| compound | symmetry | system | functional | result |
|---|---|---|---|---|
| MgK2GeSe4(100) surface | I-42m | film 11.9 angstroms in thickness | HSE | ⟨dNN⟩ 2.643 Å; distance between the top and bottom atomic planes of the slab 10.76 Å; minimum interatomic distance 2.365 Å |
| Rh5Nb | - | film with its surfaces parallel to the (100) planes, thickness ≈ 8 Å, Hf substituted for the outermost Nb | GGA-PBEsol | calculated energy band gap 0.00 eV |
| Ca4Sr4Ba5 | P-1 | Y_Sr defect, substitution level 1/8 | r²SCAN | ΔE_sub 0.76 eV |
| GaIn3Se2S2 | Pm | - | r2SCAN+D3(BJ) | lattice constant a 6.717 Å; b lattice parameter 3.871 Å; unit cell dimension c 16.42 Å |